Simulation summary

HSE06 hybrid DFT gives Ba2O6SbSc (Fm-3m, No. 225) a formation energy per atom of -2.77 eV/atom.
WC gives CdHg3S3Te (R3m) a formation energy per atom of -0.26 eV/atom.
optB88-vdW gives Sc3Zr (Pmm2) a formation energy per atom of -0.01 eV/atom.
PET-MAD-S 1.6+D3(BJ) (machine-learned potential) gives CaF4Sn (P4/mmm, No. 123) a formation energy per atom of -3.32 eV/atom.